First-principles data

| Compound | Case | Functional | Remark | Binding energy (positive if bound) relative to 2 separate atoms of interstitial F 7.2 Å into the bixbyite In2O3 (Fermi level at the VBM of bixbyite In2O3) [eV] | Binding energy (positive if bound) relative to 2 separate atoms of interstitial F 7.2 Å into the bixbyite In2O3 (Fermi level at mid-gap of bixbyite In2O3) [eV] |
|---|---|---|---|---|---|
| an O vacancy with added 2 F near the interface of amorphous Al2O3 on bixbyite In2O3(001) | 2.4 Å into the bixbyite In2O3 from interface 1 | DFT-HSE06 | one site in one model; not checked against measurements | 3.94 | 3.94 |